PBE gives YTa2 (space group Fd-3m, #227) a net magnetization of 0.00 μ_B/atom.
r2SCAN+U+rVV10 gives Co(OH)3 (space group Cm, #8) a heat of formation of -1.13 eV atom⁻¹. Measurements on Co(OH)3 (phase not stated) find a formation enthalpy of -739 kJ/mol (298 K).
r2SCAN gives elpasolite Rb2KScF6 (space group Fm-3m) a density of 3.34 g/cm³, an energy above the convex hull of competing phases of 10 meV atom⁻¹ and a cohesive energy E_c of 4.72 eV atom⁻¹.
rev-vdW-DF2 gives MoTe3 (space group Cmcm, #63) a heat of formation of -0.11 eV atom⁻¹.
r2SCAN+U gives Co4InO8 (space group F-43m, #216) a volume per atom of 10.5 A^3/atom.
r2SCAN+rVV10 predicts that YAg2BiSe4 (space group Imma) has a heat of formation of -0.85 eV atom⁻¹.
r2SCAN+U gives LiMoF4 (space group Pbcn, #60) a volume per atom of 11.5 A^3/atom.
PBE predicts that La2Ni4B5 (space group C2/m, #12) (spin polarisation off) has a heat of formation of -0.40 eV atom⁻¹.
PBE predicts that Zn4N2IBr (space group Pmc2_1, #26) has a heat of formation of -0.29 eV atom⁻¹.
HSEsol gives CsBaBr3 (space group Cmcm, #63) a calculated bandgap energy of 5.63 eV.
r2SCAN+U predicts that Sr2CoO4 (space group I4/mmm) (remark: the crystal is unstable) has an O2 release energy of 1.23 eV per molecule.
r2SCAN+rVV10 gives GaCrO3 (space group R3c, #161) a calculated smallest valence-to-conduction band separation at the same k-point of 2.57 eV.